Compound & System & Functional & Remark & log10(sr) at 300 °C, with sr the reactive sticking coefficient without blocking by the layer \\
\hline
reaction Rh(CH2CHCHCH2)(Cp)* → Rh(CH2CHCHCH2)* + (Cp)* on Rh(111) precovered with 1.9 (Cp) per nm² & slab cell with a surface area of 1.57 nm² & harmonic transition-state theory on r2SCAN+rVV10//rev-vdW-DF2 & the same calculation in rev-vdW-DF2 missed its lab check on clean surfaces' barriers; no saddle, as the path falls straight to the products; the slab's lower magnetic state isn't used; may be too fast, as any rise to the separated fragments isn't counted & 0.0 \\